orthorhombic gold aluminum gallium selenide (Au2AlGaSe4) (space group I222, No. 23)
functional: BEEF-vdW
remark: doubtful: it relaxed to a cell whose proportions differ from the given one's by over 8%
heat of formation: -0.51 eV per atom

hexagonal cesium scandium sulfide (CsScS2) (space group P63/mmc, No. 194)
functional: MACE-MPA-0 (machine-learned potential)
heat of formation: -1.69 eV per atom

rhombohedral In2B3N3P2 (space group R3m, No. 160)
functional: vdW-DF-C09
remark: doubtful: it includes the strain energy of another functional's geometry
heat of formation: -0.11 eV per atom

NbPt5Pd2 (space group I4/mmm)
functional: WC
remark: doubtful: it includes the strain energy of another functional's geometry
heat of formation: -0.41 eV per atom

tetragonal barium gold copper germanide (Ba2Au4CuGe3) (space group P-4m2, No. 115)
functional: r2SCAN
heat of formation: -0.50 eV per atom

orthorhombic intermetallic Mn4FeNi3 (space group Pmmm, No. 47)
functional: SevenNet-0 (machine-learned potential)
heat of formation: -0.02 eV per atom

cubic iridium silicide (Ir3Si) (space group Fm-3m, No. 225)
functional: MACE-MPA-0 (machine-learned potential)
heat of formation: 0.19 eV per atom
experiment: Ir3Si (I4/mcm): formation enthalpy = -36.7 kcal/mol (298 K)

orthorhombic intermetallic TaMoCo3Ni3 (space group Amm2, No. 38)
functional: rMS-RPBEl
remark: doubtful: it includes the strain energy of another functional's geometry
heat of formation: -0.15 eV per atom